Calculated properties

Q: What does r²SCAN+rVV10 give for KTl2NdBr6 (R3, No. 146)?
A: The effective mass of holes in the a–b plane is 3.0 m₀ and the c-axis hole mass mh,c is 18 m₀.